Crystal; Space group; Case; Theory; Result
BiSbP2Te6; Cm, no. 8; under biaxial strain of -1.5% in the (100) plane; rev-vdW-DF2; "energy relative to the unstrained cell 2.854 meV/atom; mean in-plane stress, positive in tension -1.013 GPa"
Ga5As2Sb3; I-4m2, no. 119; +0.8% strain applied along the [110] axis; GAM; "energy relative to the unstrained cell 0.248 meV/atom; uniaxial stress, positive in tension 0.468 GPa"
beta-NbPt3; -; under biaxial strain of -1.2% in the (010) plane; PET-OMat-S (machine-learned potential); "energy relative to the unstrained cell 6.267 meV/atom; mean in-plane stress, positive in tension -5.218 GPa"
AuIn2SnBi; P3m1; +3% biaxial strain in the (0001) plane; PET-OMat-S (machine-learned potential); "energy relative to the unstrained cell 5.322 meV/atom; mean in-plane stress, positive in tension 0.868 GPa"